{"compound": "Sc₂Fe₃Ir", "space_group": "#166", "system": "Sc_Fe⁰, supercell size: 24 atoms", "method": "DFT-r2SCAN", "mean outward shift of the defect site's first shell of neighbours [Å]": 0.068, "largest shift of a host atom [Å]": 0.080}
{"compound": "V4Cr2Mn3", "space_group": "P-3m1", "system": "neutral V vacancy (next to 3 Cr, 7 Mn and 4 V), 36-atom cell", "method": "DFT-r2SCAN", "mean outward shift of the defect site's first shell of neighbours [Å]": -0.030, "largest shift of a host atom [Å]": 0.145}